According to HSE06 hybrid DFT, tetragonal SrTiSb in No. 139 (remark: doubtful: a missing or small moment may come from starting with too little spin, or none) has a V/N of 27.6 Å^3/atom.